MoBr₃ (molybdenum tribromide) in P6₃/mcm, #193, (101̄0) surface plane
functional: r2SCAN+U+rVV10
ionization potential (IP): 7.08 eV

Li2ZnSnS4 in Pc, (010) surface
functional: r2SCAN+rVV10
ionization potential (IP): 6.49 eV

La₂ReO₅(211) in I4/m, #87
functional: r2SCAN+rVV10
ionization potential (IP): 4.80 eV

SrCa₂O₃(101̄2) in P3̄m1, #164
functional: DFT (r2SCAN)
ionization potential (IP): 4.01 eV

Mg₂SnS₄(100) in Pnma, #62
functional: DFT (r2SCAN)
ionization potential (IP): 6.81 eV

PbTi(BO₃)₂(0001) in R3̄, #148
functional: DFT (r2SCAN)
ionization potential (IP): 5.31 eV

CaBiTaO₅(001) in Pbca, #61
functional: DFT (r2SCAN)
ionization potential (IP): 6.52 eV

MgZn₂S₃(100) in Cmc2₁, #36
functional: DFT (r2SCAN)
ionization potential (IP): 6.76 eV

Li2MgTiO4 in I-4m2, (100) surface
functional: r2SCAN+rVV10
ionization potential (IP): 5.98 eV

MgMnO3 in R-3, (0001) surface
functional: r2SCAN+U
ionization potential (IP): 5.84 eV

AgZnGaS₃(010) in Cm, #8
functional: r2SCAN+rVV10
ionization potential (IP): 6.14 eV

Y₄Ga₂O₉(201̄) in P2₁/c, #14
functional: r2SCAN+rVV10
ionization potential (IP): 5.54 eV

karrooite (magnesium dititanate) in Cmcm, #63, (023) surface plane
functional: DFT (r2SCAN)
ionization potential (IP): 7.13 eV

C₅N₄(112̄0) in R3c, #161
functional: DFT (r2SCAN)
ionization potential (IP): 10.21 eV

KDyCdTe₃(010) in Cmcm, #63
functional: r2SCAN+rVV10
remark: 4f levels left out
ionization potential (IP): 3.65 eV

SrGa₂Se₂S₂(112) in Fddd, #70
functional: r2SCAN+rVV10
ionization potential (IP): 5.62 eV